According to DFT (PBEsol), TiCrCP (space group #6) has an average of the 6 shortest interatomic distances from the P site of 2.510 Å.
At the DFT (PBEsol) level, BiAg<sub>2</sub>PS<sub>4</sub> (space group #12) shows an average of the 6 shortest interatomic distances from the P site of 2.529 Å.
According to DFT (PBE), niobium oxide phosphate (NbPO<sub>5</sub>) (space group #9) (remark: doubtful: the cell's symmetry or starting geometry may have kept it from a lower structure) has an average of the 6 shortest interatomic distances from the P site of 1.882 Å.
At the r²SCAN+D3(BJ) level, PNbS<sub>4</sub> (space group #8) shows an average of the 6 shortest interatomic distances from the P site of 2.334 Å.